Simulation summary

r²SCAN run on Y6MgRu5 in Immm finished: ρλ product along the least favorable axis = 16.9 ×10⁻¹⁶ Ω m²
r²SCAN run on Ti4Mo2Al3 in C2/m finished: ρλ product along the least favorable axis = 21.7 ×10⁻¹⁶ Ω m²
r²SCAN run on Gd2IrPb in P4/mmm finished: ρλ product along the least favorable axis = 67.0 ×10⁻¹⁶ Ω m²
r²SCAN run on LaYAl2 in Amm2 finished: ρλ product along the least favorable axis = 33.3 ×10⁻¹⁶ Ω m², transport spin polarisation = 0.0 %